First-principles data

## Ba7Zr(BO3)6 (R-3), K on Ba's site, site 18f at 0.04 0.47 0.31
r2SCAN with HSE06 band edges results
remark: further charges may be stable
ZPL position for electron capture by a center of charge 0: 4.32 eV
reorganization energy for electron capture by the q = 0 defect: 1.25 eV
average phonon energy ⟨ħω⟩ for electron trapping at a defect of charge 0: 80 meV
lower bound to the Huang-Rhys S factor for electron capture at a centre in charge state 0: 15.5
classical energy barrier to non-radiative electron capture by the defect in charge state 0: 1.89 eV
luminescence peak if a centre of charge 0 captures an electron radiatively: 3.07 eV

## trigonal HfMo$_{2}$O$_{8}$ (P-31c, trigonal), point defect C$_{O}$, site 12i at 0.05 0.36 0.8
r2SCAN+rVV10 with HSE06 band edges results
transition level ε(3+/4+) measured from the VBM: 2.33 eV
transition level ε(3+/4+) measured down from the CBM: 2.34 eV
transition level ε(2-/0) measured from the VBM: 3.68 eV
transition level ε(2-/0) measured down from the CBM: 0.99 eV